| Formula | Space group | Functional | Remark | Formation energy per atom [eV/atom] | measured |
|---|---|---|---|---|---|
| Li$_{2}$Ni$_{2}$CS | P4mm | MACE-MPA-0 (machine-learned potential) | - | -0.3 | - |
| Ca$_{2}$Co$_{2}$O$_{5}$ | Pbam | LDA | doubtful: it includes the strain energy of another functional's geometry | -2.2 | - |
| Pb2RuNbO6 | P4/mbm | PBE | - | -1.6 | - |
| In$_{2}$GaScP$_{4}$ | P3m1 | PBEsol | - | -0.4 | - |
| ordered Sc$_{0.4}$In$_{0.4}$Al$_{0.1}$Ga$_{0.1}$N | Pm | r2SCAN | doubtful: it includes the strain energy of another functional's geometry | -0.9 | - |
| In2BP2As | I-4m2 | PBE | doubtful: it includes the strain energy of another functional's geometry | 0.1 | - |
| VGe$_{2}$Sb | R3m | MACE-MPA-0 (machine-learned potential) | - | 0.2 | - |
| CuBi$_{2}$LaSe$_{5}$ | P3m1 | rVV10 | doubtful: it includes the strain energy of another functional's geometry | -0.7 | - |
| Li$_{3}$FeNi$_{4}$O$_{8}$ | C2/m | PBE+U | - | -1.6 | - |
| Tb$_{2}$Cr$_{2}$Fe$_{9}$Rh$_{6}$ | R-3m | PBE | - | -0.1 | - |
| PtCu$_{2}$Al | R3m | optB88-vdW | - | -0.4 | - |
| LuNi3Si7 | R-3c | PBE | - | -0.4 | - |
| SrAlSnH | P3m1 | PBEsol | - | -0.5 | - |
| ordered InTe$_{0.5}$Se$_{0.25}$S$_{0.25}$ | P3m1 | PBE+rVV10L | doubtful: it includes the strain energy of another functional's geometry | -0.4 | - |
| PtGe$_{4}$ | Ccce | PET-MAD-S 1.6 (machine-learned potential) | - | -0.1 | - |
| TaHf2NbGe4 | Pmmm | PBEsol | - | -0.4 | - |
| geikielite (MgTiO3) | R-3 | SevenNet-0 (machine-learned potential) | - | -3.0 | formation enthalpy -375.8 kcal/mol (geikielite) |
| ordered In$_{0.5}$Ga$_{0.5}$S | P6$_{3}$mc | PET-OMAD-S+D3(BJ) (machine-learned potential) | - | -0.6 | - |
| LiHg$_{5}$O$_{3}$F$_{5}$ | R3m | PBEsol | - | -1.1 | - |
| CuScSbCl | R3m | r²SCAN+D3(BJ)-ATM | doubtful: it includes the strain energy of another functional's geometry | -0.8 | - |
| Rb$_{6}$SbPTe$_{8}$ | Amm2 | r2SCAN | - | -0.8 | - |
| SnHfGe2 | P-4m2 | PET-OMat-S (machine-learned potential) | - | 0.3 | - |
| TaV$_{2}$N$_{3}$ | P-6m2 | LDA | - | -1.5 | - |
| NbMoSe$_{3}$S | P3m1 | PET-OMat-S (machine-learned potential) | doubtful: it includes the strain energy of another functional's geometry | -0.8 | - |